We ran DFT (PBEsol) on ordered GeSe0.5Te0.5 (space group R-3m) and found that its lowest ω_opt(Γ) (< 0 if imaginary) is -81.94 cm^-1.